Calculated properties

Crystal & Symmetry & Case & Functional & Remark & Result \\
\hline
polar orthorhombic HfO2 with Ce substituting for 3.12% of the cations & - & unstressed, disorder represented by a single Hf31CeO64 quasirandom cell & r2SCAN+rVV10 & - & effective coordination number of Ce 6.7; mean bond length of Ce 2.256 Å; effective coordination number of Hf 6.8; mean bond length of Hf 2.133 Å; effective coordination number of O 3.4; mean bond length of O 2.134 Å \\
amorphous oxide with a metal composition of In:Ga:Zn = 1:4:1 & - & Ga atom (bonded to 4 O; 2.80 Å from the defect) at interstitial H (charge -1; as a hydroxyl; nearest metals Ga at 2.4 Å, Zn at 2.5 Å, Zn at 2.5 Å, Ga at 2.8 Å and In at 3.0 Å) & LAK on r2SCAN geometries & such values missed their lab check; a learned potential made the glass; it may ionize in a larger cell; metals trap two of the electrons, and in HSE06 such forms are almost never as stable as charge +1 & quadrupole coupling C_Q of ⁷¹Ga 19.1 MHz \\
metathesis reaction ZrF4(g) + SiH3N(CH3)2(g) → Zr(N(CH3)2)F3(g) + SiH3F(g) & - & - & r2SCAN-D4//ωB97X-D3(BJ) & not checked against measurements & reaction enthalpy at 298 K 21.9 kJ/mol \\
B3 AlAs & - & Ga_Al defect, 1e20 neutral defects per cm³ at 300 K, in the relaxation time approximation & r2SCAN + T-matrix and Boltzmann transport & this method missed its lab check & phonon frequency (below which 50% of the heat is carried) 2.0 THz; phonon mean free path (below which 50% of the heat is carried) 240 nm \\
gas-phase reaction cyclo[CH(CH2CH3)CH2CH2CH2CH2CH2] → cyclo[C(CH2CH3)CH2CH2CH2CH2CH] + H2 & - & - & PBE0-D3(BJ) & not checked against measurements & reaction enthalpy at 298 K 123.1 kJ/mol; reaction entropy at 298 K and 1 bar 126 J/(mol K) \\
amorphous Al2O3 with 7.2×10¹⁴ OH/cm² & - & butanal adsorbed, in-plane cell area 1.11 nm², pressure of the gas 10 Pa & transition-state theory on HSE06-D3(BJ)//r2SCAN+rVV10 & not checked against measurements; includes a surface proton's move; one patch of a glass that a learned potential made; the slab has a lower form & log10 of the equilibrium fractional coverage by the intact molecule, ignoring reactions (250 °C) -3.6 \\
cubic intermetallic Li3Pd & Fm-3m & DFT-r2SCAN optimised crystal structure & HSE06 & - & ballistic conductance per area (across the (001) plane) 0.588 ×10¹⁵ S/m²; ballistic conductance per area (across the (110) plane) 0.539 ×10¹⁵ S/m²; ballistic conductance per area (across the (111) plane) 0.576 ×10¹⁵ S/m² \\
gaseous Fe(CO)3(NMe3)⁺ & - & quartet, cation of: tricarbonyl(trimethylamine)iron & ωB97M-V//ωB97X-D3(BJ) & a ground state's spin is unsure & electronic energy of the doublet relative to the quartet 0.26 eV \\
orthorhombic intermetallic ScPtZn & Cmcm & relaxed using the r2SCAN functional, a the shortest axis and b the longest & r2SCAN + Boltzmann transport with a constant relaxation time & this method missed its lab check on Hall coefficients for a constant mean free path; a component's sign depends on the scattering that is assumed & ordinary weak-field Hall coefficient at 295 K (negative if electron-like) (field along a) 0.126 ×10⁻¹⁰ m³/C; ordinary weak-field Hall coefficient at 295 K (negative if electron-like) (field along b) 0.691 ×10⁻¹⁰ m³/C; ordinary weak-field Hall coefficient at 295 K (negative if electron-like) (field along c) -0.583 ×10⁻¹⁰ m³/C; ordinary weak-field Hall coefficient at 295 K (negative if electron-like) (averaged over directions) 0.078 ×10⁻¹⁰ m³/C \\
β-Si3N4 & P63/m & interstitial Pt & HSE06 & a lower state may be missing; spin-orbit coupling matters here, and is left out; less sure for a partly filled d or f shell; the host's gap may be too narrow; this method missed its lab check & transition level above valence band (+2/+1) 0.90 eV; transition level below conduction band (+2/+1) 4.87 eV; transition level above valence band (+1/0) 1.85 eV; transition level below conduction band (+1/0) 3.92 eV; transition level above valence band (0/-2) 4.12 eV; transition level below conduction band (0/-2) 1.64 eV \\
amorphous oxide with a metal composition of In:Ga:Zn = 1:3:2 & - & O atom (bonded to 1 In, 1 Ga and 2 Zn; 2.79 Å from the defect) at an O vacancy holding one H (charge -1; as H on metal; the missing O was bonded to 1 In, 1 Ga and 1 Zn; nearest metals Zn at 1.5 Å, Ga at 1.6 Å, In at 2.4 Å, Ga at 3.1 Å and Zn at 3.3 Å) & r²SCAN & such values missed their lab check; a learned potential made the glass; the structure isn't a minimum in HSE06; metals trap two of the electrons, and in HSE06 such forms are almost never as stable as charge +1 & quadrupole coupling C_Q of ¹⁷O 1.52 MHz; field-gradient asymmetry η 0.48 \\
O-covered Mo(110) (0.50 ML, threefold sites, 2×1) & - & F atom (in F3Si; bonded to Si; one of 3 alike) of reacted SiF4 (split into F3Si (on O) and F (on Mo)), at a coverage of 0.89/nm² & r2SCAN+rVV10 & other products may be lower & bond length F-Si 1.56 Å; height above the adsorbate-free surface's top heavy atom 2.2 Å \\
α-quartz SiO2 & P3221 & Ga on Si's site next to N on O's site, charge +1, spin 1/2, about C1 symmetry, nucleus: N with 1 O at 1.33 Å, 1 Si at 1.82 Å and 1 Ga at 1.95 Å, part of the defect and with the most spin & PBEsol on HSE06 geometries & - & isotropic ¹⁴N hyperfine coupling a 24.6 MHz; axial ¹⁴N hyperfine coupling b (A∥ = a + 2b) 31.9 MHz; quadrupole coupling eQVzz/h of ¹⁴N 4.90 MHz; net spin on the atom (in its Voronoi cell) 0.612 electrons \\
gas-phase reaction RuCp2 → Ru(cyclo[CCHCHCHCH])Cp + H & - & - & a collision-limit estimate on ωB97M(2)//PBE0-D3(BJ) with Lindemann falloff & not checked against measurements & log10 of an upper bound on the rate constant in s⁻¹ (300 °C, in 100 Pa of N2) -25.8 \\
gaseous AsF2Br⁺ & - & doublet, cation of: bromodifluoroarsine & ωB97X-D3(BJ) & - & Hirshfeld charge on the As atom 0.80 e; Hirshfeld charge on each F atom -0.06 e; Hirshfeld charge on the Br atom 0.32 e; Hirshfeld spin population on the As atom 0.46; Hirshfeld spin population on each F atom 0.09; Hirshfeld spin population on the Br atom 0.35 \\
aqueous [Zn(C2H2N3)(H2O)5]⁺ ion & - & octahedral, singlet, ligand bound by 1 ring N; ligand, in any protonation state: 1,2,3-triazole & ωB97M-V/SMD//B3LYP-D4 with 12 explicit outer waters & - & total intrinsic atomic orbital charge on the outer waters 0.21 e \\